Simulation summary

low-density amorphous InGaZnO₄ (4.75 g/cm³), H atom (neighbours Zn at 1.78 Å (which has 3 O); nearest O at 2.42 and 2.65 Å; H at 2.17 Å) with the most spin in its sphere at an O vacancy holding two H (charge +1; as two H on metals; the missing O was bonded to 1 In and 3 Zn; nearest metals Zn at 1.8 Å, In at 2.0 Å, Zn at 2.1 Å, Zn at 3.0 Å and Zn at 3.1 Å) by r²SCAN (remark: a learned potential made the glass; the structure isn't a minimum in HSE06; this form is never the stable one in HSE06) → Ns↑ − Ns↓ in the atom's PAW sphere 0.275 electrons